Crystal	Symmetry	Functional	net magnetization [μB per atom]
MnPt₃Al	C2/c	r²SCAN	0.00
Ca2AgWO6	P21/c	r²SCAN	0.00